{"compound": "B3As2Sb", "space_group": "I-4m2", "system": "under 2.5 GPa pressure", "method": "PET-OMat-S (machine-learned potential)", "volume [Å³/atom]": 15}